According to r2SCAN, La4PtAgAu2 (space group R-3m) has an unsigned quadrupole coupling constant (QCC) of Au of 47.0 MHz and a maximum gold nuclear quadrupole resonance (NQR) frequency of 23.5 MHz.
At the r²SCAN+rVV10 with HSE06 band edges level, Pmmn RuB2(001) on Pbca ZnAs(001) (remark: this method failed a lab check: a barrier's change between two metals on one substrate) shows a Schottky barrier Φ_n of 0.51 eV and a Schottky barrier Φ_p of 0.40 eV.
At the r2SCAN level, Mg2Ir2P (space group P4/mbm) shows a V_zz(Ir) of -13.5 ×10²¹ V/m² and an asymmetry parameter η of the Ir EFG tensor of 0.55.
According to r2SCAN, Ti3NiIr2Zn2Al (space group Amm2) has a V_zz(Ir) of 9.12 ×10²¹ V/m² and an asymmetry parameter η of the Ir EFG tensor of 0.22.
According to r²SCAN with HSE06 band edges, Mn replacing Y in Y2(CN2)3 (space group R-3c) has a (0/+) thermodynamic transition level above the valence band edge of 1.40 eV and a (0/+) thermodynamic transition level below the conduction band edge of 3.83 eV.
At the r2SCAN level, Ti2Cu2AuZn2 (space group R-3m) shows a V_zz(Au) of 2.17 ×10²¹ V/m², an asymmetry parameter η of the Au EFG tensor of 0.42, an unsigned quadrupole coupling constant (QCC) of Au of 28.8 MHz and a maximum gold nuclear quadrupole resonance (NQR) frequency of 14.8 MHz.
According to r²SCAN+rVV10, CdIn4As4S (space group R3m) has a Cd c-axis RMS displacement at 298 K of 0.123 angstrom, an rms thermal displacement of Cd atoms normal to the c axis at 298 K of 0.138 angstrom, an In c-axis RMS displacement at 298 K of 0.120 angstrom, an rms thermal displacement of In atoms normal to the c axis at 298 K of 0.118 angstrom, an As c-axis RMS displacement at 298 K of 0.112 angstrom and an rms thermal displacement of As atoms normal to the c axis at 298 K of 0.112 angstrom.
At the r²SCAN with HSE06 band edges level, H in an interstitial position in brownmillerite Ba2In2O5 (at the allowed chemical potentials that minimize its formation energy) shows a midgap formation energy of 0.08 eV.
According to r2SCAN, SrPdCuSb2 (space group I-4m2) has a VLT (10 nm film) of 34 %.
According to r²SCAN with HSE06 band edges, a missing H atom in Hg2P2O7·2H2O (space group P-1) (Wyckoff position 2i (0.42, 0.96, 0.25), chemical potentials set by the decomposition products) has a midgap formation energy of 1.20 eV.
At the r2SCAN level, Nb4Ru5Ir (space group P-1) shows a V_zz(Ir) of 9.10 ×10²¹ V/m², an asymmetry parameter η of the Ir EFG tensor of 0.52, an unsigned quadrupole coupling constant (QCC) of Ir of 180 MHz and a maximum iridium nuclear quadrupole resonance (NQR) frequency of 93.8 MHz.
According to r2SCAN, Hf2OsH2 (space group I4/mmm) has a V_zz(Hf) of 1.51 ×10²¹ V/m², an unsigned quadrupole coupling constant (QCC) of Hf of 123 MHz, a maximum hafnium nuclear quadrupole resonance (NQR) frequency of 26.3 MHz, a V_zz(Os) of -10.3 ×10²¹ V/m² and an asymmetry parameter η of the Os EFG tensor of 0.00.
At the r2SCAN level, Hf3Mo2Au (space group P4/mmm) shows a V_zz(Au) of -28.4 ×10²¹ V/m² and an asymmetry parameter η of the Au EFG tensor of 0.00.
At the HSE06+SOC level, Cu2CdGeSe2S2 (space group Fmm2) shows an intrinsic electrical conductivity in the a direction divided by the relaxation time at 600 K of 4e-05 ×10¹⁸ per Ω m s, an intrinsic electrical conductivity in the a direction divided by the relaxation time at 900 K of 0.0038 ×10¹⁸ per Ω m s, a conductivity-to-relaxation-time ratio (undoped, b direction, 600 K) of 3.5e-05 ×10¹⁸ per Ω m s, a conductivity-to-relaxation-time ratio (undoped, b direction, 900 K) of 0.0033 ×10¹⁸ per Ω m s, a c-axis electrical conductivity per relaxation time σ/τ of the undoped material at 600 K of 4.1e-05 ×10¹⁸ per Ω m s and a c-axis electrical conductivity per relaxation time σ/τ of the undoped material at 900 K of 0.0038 ×10¹⁸ per Ω m s.
According to r2SCAN, a neutral missing Al atom in aluminogermanate sodalite Li4Al3Ge3O12I (Al-rich) (remark: ends as another defect, in which one Li atom has moved into the empty site) has a formation energy of 11.57 eV.
At the r2SCAN level, Sc2PtCuAl4 (space group Amm2) shows a V_zz(Pt) of 15.8 ×10²¹ V/m² and an asymmetry parameter η of the Pt EFG tensor of 0.10.
According to r²SCAN+SOC, FePt2 (space group Cmcm) has a magnetocrystalline anisotropy energy per unit volume of 2.07 MJ/m³, a magnetic anisotropy energy (MAE) of 0.56 meV per magnetic atom, an anisotropy field of 4.9 T, a magnetic hardness parameter √(K/(μ₀M_s²)) of 1.51 and a theoretical maximum energy product of 226 kJ/m³.
At the r2SCAN level, NaYP2O7 (space group P2_1) (evaluated at temperature T = 300 K) shows a four-phonon share of heat-carrying phonon scattering in per cent of 10 and a percentage contribution of tunneling to thermal conductivity of 33.
At the r2SCAN level, La6RuAu5 (space group Immm) shows an unsigned quadrupole coupling constant (QCC) of Ru of 4.41 MHz and a maximum ruthenium nuclear quadrupole resonance (NQR) frequency of 1.28 MHz.
At the r²SCAN+SOC level, Ca2FeNi3Ge4 (space group P-4m2) shows a magnetocrystalline anisotropy energy per unit volume of -0.42 MJ/m³ and a magnetic anisotropy energy (MAE) of -0.43 meV per magnetic atom.
According to HSE06+SOC, Ba3SrCa2Te6 (space group C2/m) has a S_undoped(900 K) with DOS scattering of -166 μV/K.
At the r2SCAN level, Sc2RhPuO8 (space group Cmmm) shows a density-of-states mass of conduction electrons of 8.8 mₑ, a conduction band effective density of states N_c at room temperature of 6.6e+20 cm⁻³, a CB1–CB2 separation within the CBM spin channel of 0.20 eV, an effective mass of holes of 6.1 mₑ, a m_h* (DOS) of 6.6 mₑ and an effective density of states in the valence band at room temperature of 4.3e+20 cm⁻³.
At the r²SCAN+SOC level, NiPt8 (space group I4/mmm) shows a local orbital moment on Ni for spin quantisation along the c axis of 0.008 μB and a Ni orbital moment for magnetization along [110] of 0.010 μB.
At the r2SCAN level, MgAuZn4 (space group Cmcm) shows a V_zz(Au) of 14.7 ×10²¹ V/m² and an asymmetry parameter η of the Au EFG tensor of 0.15.